First-principles data

DD-PBE0 on HSE06 geometries run on diamond cubic silicon, Fe at an interstitial site, charge +1, spin 3/2, about C3v symmetry, nucleus: Si with 4 Si at 2.35 to 2.39 Å and 1 Fe at 2.78 Å, 2.78 Å from the atom with the most spin, mean of 3 alike finished: net spin on the atom (in its Voronoi cell) = -0.012 electrons